DFT results

When Heusler GaLiPd<sub>2</sub> [Fm-3m] is calculated with r2SCAN, the net magnetic moment is 0.00 μB/atom.

When C<sub>18</sub>Fe<sub>12</sub>Y<sub>11</sub> [I4/mmm] is calculated with r2SCAN (remark: the magnetic order is undecided), the net magnetic moment is 0.00 μB/atom.

We ran r2SCAN on FeNi8 [Cmmm] and found that its volume is 10.7 Å³/atom.

When AgAuCu<sub>2</sub>Dy<sub>4</sub>Se<sub>6</sub>Sr<sub>4</sub>Te<sub>6</sub> [Pm] is calculated with r²SCAN+rVV10, the volume is 27.0 Å³/atom.

When Ag<sub>3</sub>P<sub>6</sub>SiSn<sub>4</sub> [I-42m] (temperature: 900, bands: hse06, carriers: electrons, doping: 19) is calculated with derived from AMSET without the carriers' screening of phonons (r²SCAN's bands fitted to HSE06's, with spin-orbit coupling), and from the phonons' Boltzmann equation (r²SCAN), the peak figure of merit with electrons at 900 K for the lattice scaled from 300 K is 2.32.

We ran r2SCAN on Co<sub>5</sub>Pt [P-62m] and found that its largest atomic moment is 1.99 μB, its magnetisation is 1.60 T, its size of the spin polarisation at Fermi level is 67 % and its lead of parallel spins over the best other order is 163 meV per magnetic atom.

We ran r²SCAN+U on SnW2O6 [P42/mnm] and found that its largest atomic moment is 0.95 μB, its magnetisation is 0.00 T and its lead of parallel spins over the best other order is -10 meV per magnetic atom.

When monoclinic lithium metaborate(10-2) is calculated with r2SCAN, the surface energy is 0.39 J/m2.

When ordered AgIn<sub>0.5</sub>Ga<sub>0.5</sub>TeSe [P1] is calculated with r2SCAN, the bulk modulus is 48 GPa.

When Sr2AlSiO6 [Fm-3m] is calculated with r2SCAN, the net magnetic moment is 0.00 μB/atom.

We ran r²SCAN, from the elastic constants on KLiNaP<sub>7</sub> [Pbca] and found that its longitudinal sound speed of a polycrystal is 2.87 km/s, its shear sound speed of a polycrystal is 1.58 km/s and its Debye temperature from the elastic constants is 162 K.

We ran r2SCAN on the (100) surface of cubic SrMoO3 [Pm-3m] and found that its surface energy is 1.31 J/m2.

When Al<sub>4</sub>Co<sub>2</sub>O<sub>9</sub> [C2/m] is calculated with r2SCAN, the shear modulus is 108 GPa and the Young's modulus is 276 GPa.

We ran r²SCAN+rVV10 on BLaN<sub>2</sub>(110) [Cmc2<sub>1</sub>] and found that its ionization energy is 5.08 eV.

When the (10-1) surface of Nb5Sn2Te2 [C2/m] is calculated with r²SCAN+rVV10, the surface energy is 0.78 J/m2.

We ran r2SCAN on Pr22ThOs7Tl4 [Cmc21] and found that its formation energy is -0.22 eV/atom.